Simulation summary

GGA-PBEsol predicts that the Al3Ba3SiGe2(10-10) surface (No. 155) (8.7 Å thick) has a work function of 2.8 eV.
GGA-PBEsol predicts that a Ga-on-Zn substitution (site 3 of 3) in Zn5Pd5YLa (No. 156) (site fraction 1/15) has a substitution energy of -0.2 eV.
PET-OMat-S (machine-learned potential) gives a Sn-on-Al substitution (next to 8 Al, 3 Nb and 1 Ta) in Al6NbTa (No. 12) (site fraction 1/18) a substitution energy of 1.1 eV.
PET-MAD-S 1.6 (machine-learned potential) gives Si2CGe (R3m) a formation energy of 0.3 eV per atom.